Within r2SCAN+rVV10, Ba2LaS3 (space group C2/m) is found to have an occupied S 3p band center relative to the Fermi level of -4.05 eV.
BiI₃Pb₆Sb₂ (space group C2/m, No. 12) was studied in r2SCAN+rVV10, where its occupied Bi 6p band center relative to the Fermi level equals -2.52 eV, its number of 5s electrons per antimony atom in filled states equals 1.6, its occupied Sb 5s band center relative to the Fermi level equals -9.47 eV, its number of 5p electrons per antimony atom in filled states equals 3.6, its occupied Sb 5p band center relative to the Fermi level equals -2.76 eV and its number of 5p electrons per iodine atom in filled states equals 5.2.
AsTe₃Y₄ (space group I4/mmm, No. 139) was studied in r2SCAN+rVV10, where its occupied Te 5s band center relative to the Fermi level equals -12.97 eV, its number of 5p electrons per tellurium atom in filled states equals 4.5 and its occupied Te 5p band center relative to the Fermi level equals -4.65 eV.
CInScY₂ (space group P4/mmm, No. 123) was studied in DFT (r2SCAN), where its occupied In 5p band center relative to the Fermi level equals -1.27 eV, its number of 2p electrons per carbon atom in filled states equals 3.4 and its occupied C 2p band center relative to the Fermi level equals -2.09 eV.
Within r2SCAN+rVV10, La₄PSb₂Se (space group P2/m, No. 10) is found to have an occupied Sb 5p band center relative to the Fermi level of -2.12 eV, a number of 3p electrons per phosphorus atom in filled states of 3.9, an occupied P 3p band center relative to the Fermi level of -2.54 eV, a number of 4p electrons per selenium atom in filled states of 4.5 and an occupied Se 4p band center relative to the Fermi level of -4.15 eV.
As₂DyNi₄ (space group P4₂/mnm, No. 136) was studied in DFT (r2SCAN), where its occupied As 4p band center relative to the Fermi level equals -4.79 eV.
Mo₆SnTe₆ (space group C2/m, No. 12) was studied in r2SCAN+rVV10, where its occupied Te 5s band center relative to the Fermi level equals -11.82 eV, its number of 5p electrons per tellurium atom in filled states equals 4.3 and its occupied Te 5p band center relative to the Fermi level equals -3.40 eV.
Y8Si3AsTe3 (space group R-3m) was studied in r2SCAN+rVV10, where its occupied As 4p band center relative to the Fermi level equals -2.83 eV, its number of 5s electrons per tellurium atom in filled states equals 1.6, its occupied Te 5s band center relative to the Fermi level equals -12.15 eV, its number of 5p electrons per tellurium atom in filled states equals 4.5 and its occupied Te 5p band center relative to the Fermi level equals -3.80 eV.
Within r2SCAN+rVV10, Ba₂BiMgSe₅ (space group Cmc2₁, No. 36) is found to have an occupied Se 4p band center relative to the Fermi level of -1.45 eV.
HfTi2Te4 (space group C2/m) was studied in r2SCAN+rVV10, where its occupied Te 5p band center relative to the Fermi level equals -3.81 eV.
Cu₃InSe₄ (space group I-42m, No. 121) was studied in DFT (r2SCAN), where its occupied Se 4p band center relative to the Fermi level equals -3.21 eV.
AsCdSbSn (space group Cc, No. 9) was studied in r2SCAN+rVV10, where its occupied As 4p band center relative to the Fermi level equals -2.79 eV.
La₈P₃SeTe₄ (space group R-3m, No. 166) was studied in r2SCAN+rVV10, where its occupied Te 5s band center relative to the Fermi level equals -11.85 eV, its number of 5p electrons per tellurium atom in filled states equals 4.4, its occupied Te 5p band center relative to the Fermi level equals -3.53 eV, its number of 4p electrons per selenium atom in filled states equals 4.4 and its occupied Se 4p band center relative to the Fermi level equals -4.32 eV.
Hf₃MnTe₈ (space group R-3m, No. 166) was studied in r2SCAN+rVV10, where its occupied Te 5p band center relative to the Fermi level equals -2.53 eV.
Within DFT (r2SCAN), Pd₄Se₈Sn (space group F-43m, No. 216) is found to have an occupied Se 4p band center relative to the Fermi level of -3.54 eV.
Within r2SCAN+rVV10, La₄PS₂Sn (space group P2/m, No. 10) is found to have an occupied Sn 5p band center relative to the Fermi level of -1.19 eV, a number of 3p electrons per phosphorus atom in filled states of 3.8, an occupied P 3p band center relative to the Fermi level of -2.41 eV, a number of 3p electrons per sulfur atom in filled states of 4.6 and an occupied S 3p band center relative to the Fermi level of -4.23 eV.